Q: What does rev-vdW-DF2 give for FeTe3 [P21/m] (on the lattice of TiTe3)?
A: The mean nearest-neighbor separation is 2.661 Å and the average distance from the Fe site to its 8 nearest neighbors is 2.799 Å.

Q: What does r²SCAN give for Fe3PtPdNi7 [Pmmm] (applied [010]–[001] shear of +3.6%)?
A: The mean nearest-neighbor separation is 2.462 Å, the shortest Pd–X distance (X in the first shell) is 2.594 Å and the longest Pd bond length in the first coordination shell is 2.711 Å.

Q: What does r²SCAN give for Hf3PO [Cmcm] (cell parameters taken from Hf3PN)?
A: The mean nearest-neighbor separation is 2.335 Å and the average distance from the O site to its 6 nearest neighbors is 2.298 Å.

Q: What does PBEsol give for ScCo2 [Fd-3m] (on the lattice of UCo2)?
A: The mean nearest-neighbor separation is 2.548 Å and the average distance from the Sc site to its 16 nearest neighbors is 2.857 Å.